* Sn3N4 (P31c, #159), Ga(Sn) (site 1 of 2), sublattice concentration 1/12: SevenNet-0+D3(BJ) (machine-learned potential) substitution energy E_sub 0.19 eV
* SnGeO4 (P-42_1m, #113), (001) face, 12.2 Å thick: MACE-MPA-0 (machine-learned potential) surface formation energy 2.09 J/m^2
* NbTi3O8 (Cmmm): SevenNet-l3i5 (machine-learned potential) ΔHf -2.87 eV/atom
* Sc2TiSiO7 (Cm, #8): GGA-PBE ΔHf -3.23 eV/atom
* SiSn (Imm2, #44), Si(Sn)[0] (site 3 of 3), supercell size: 30 atoms, chemical potential limit: Sn-rich: SevenNet-0 (machine-learned potential) E_f -0.56 eV
* In2GaAlN4 (I-4, #82), O(i)[0], 32-atom supercell, referenced to the pure elements: r²SCAN E_f 0.93 eV
* GaAlP2 (R3m), (11-20) surface, 3.9 Å film: LAK (remark: doubtful: it includes the strain energy of another functional's geometry) surface formation energy 0.77 J/m^2
* Co2GeSi (P2_1, #4), (001) face, 13.7 Å thick: GGA-PBE calculated energy band gap 0.00 eV
* GeMoO3, isolated sheet: GGA-PBEsol (remark: doubtful) density of states within about 0.4 eV of the Fermi energy 0.452 states/eV per atom
* Rb2ZnNiCl6 (P-3m1, #164): LDA (remark: doubtful) CBM effective mass 2.35 m_e
* InP: PET-MAD-S 1.6+D3(BJ) (machine-learned potential) G_Hill 29.80 GPa, polycrystalline Young's modulus (Hill) 77.80 GPa, elastic stiffness coefficient c11 90.92 GPa, elastic stiffness coefficient c12 54.33 GPa, elastic stiffness coefficient c44 41.34 GPa, νH 0.305 [observed: shear modulus = 34 GPa, Young's modulus = 89 GPa, C11 = 101.1 GPa (298 K), C12 = 57.6 GPa (cubic ZnS structure), C44 = 46 GPa (cubic ZnS structure), Poisson's ratio = 0.36]
* PdAuCuSn2 (P3m1, #156): PET-OMAD-S (machine-learned potential) compression modulus 104 GPa
* Cd3SeTe2 (I-4m2), (100) surface, 4.5 Å film: PBE+D3(BJ) electron affinity χ 3.55 eV
* Bi2Te3 (R-3m), sheet, 3 layers: LDA calculated Eg (direct) 0.432 eV [observed: bulk Bi2Te3 (R-3m): smallest direct gap = 0.18 eV]
* ScGaN2 (P3m1, #156), (11-20) face, 8.5 Å thick: vdW-DF-C09 electron affinity χ 2.50 eV
* C54-TiSi2, (001) face, 17.0 Å thick: vdW-DF-cx (remark: doubtful: it includes the strain energy of another functional's geometry) surface formation energy 2.26 J/m^2
* GaAl3PSb3 (Cm): r²SCAN (remark: doubtful: it includes the strain energy of another functional's geometry) ΔHf -0.31 eV/atom
* CaI2 (Pnnm, #58), (001) face, 4.5 Å thick: HSE06@PBE calculated energy band gap 5.18 eV [observed: bulk CaI2 (P-3m1): band gap = 6.0 eV]
* Al5PAs4 (Cm, #8), (010) face, 8.0 Å thick: PET-MAD-S 1.6 (machine-learned potential) surface formation energy 0.86 J/m^2
* hawleyite (CdS), (110) face, 16.8 Å thick: GGA-PBE mean NN distance 2.534 Å, film thickness measured between the outermost atomic centers 15.01 Å, minimum interatomic distance 2.486 Å
* Nb, (001) face, 4.9 Å thick: LDA surface formation energy 2.58 J/m^2 [observed: Nb (Im-3m): mean surface energy = 2.1 J/m² (high temperature, printed temperature unit doubtful)]
* SnHfNb2S8 (P3m1, #156): PBE+D3(BJ) unit-cell parameter a 3.488 Å, lattice parameter c 23.02 Å
* TiSiO4 (Cmmm, #65), (100) face, 12.6 Å thick: GGA-PBEsol surface formation energy 0.92 J/m^2
* W2MoSi6 (C222, #21), V(Mo)[0], 36-atom supercell, referenced to the pure elements: GGA-PBEsol E_f 2.83 eV